ordered Sc0.5Al0.5N (R-3m), -1% biaxial strain parallel to (11-20) by TPSS (remark: doubtful) => CBM effective mass 0.36 mₑ
TiRu2Ag (Fm-3m) by rSCAN => density of states within about 0.2 eV of the Fermi energy 1.030 states/eV per atom, mean Fermi velocity ⟨v_F⟩ 3.073 10⁵ m/s
Sn3SiO8 (Cmmm), at 20 GPa by LDA => theoretical bandgap 1.87 eV
K2SnGeCl6 (Pm), +0.75% biaxial strain in the (100) plane by LAK (remark: doubtful) => harmonic average of the effective mass of holes over crystal directions 0.950 mₑ